First-principles data

When the initial uptake of HfCl4 after the inhibitor ethanol (100 Pa; a layer with a one-molecule gap in each cell wherever it stays) on bare C54-TiSi2(001) versus amorphous SiO2 with 4.1 OH per nm² (precursor at 10 Pa) is calculated with transition-state theory on rev-vdW-DF2//r2SCAN+rVV10 (no better than guessing on published processes) (remark: this method missed its lab check on sticking probabilities; first steps on ideal surfaces, not a film's selectivity; one patch of a glass that a learned potential made; the limits are for a further step that takes 1 s or no time; the slab has a lower form; this approach missed its lab check on selectivity; uptake on TiSi2(001) is rough), the lower limit of log10 of the uptake rate on TiSi$_2$(001) over that on SiO$_2$ at 150 °C is -7.4, the lower limit of log10 of the uptake rate on TiSi$_2$(001) over that on SiO$_2$ at 250 °C is -9.0, the lower limit of log10 of the uptake rate on TiSi$_2$(001) over that on SiO$_2$ at 350 °C is -9.7, the upper limit of lg(R_TiSi$_2$(001)/R_SiO$_2$) at T = 150 °C is 0.1, the upper limit of lg(R_TiSi$_2$(001)/R_SiO$_2$) at T = 250 °C is 0.4 and the upper limit of lg(R_TiSi$_2$(001)/R_SiO$_2$) at T = 350 °C is 1.0.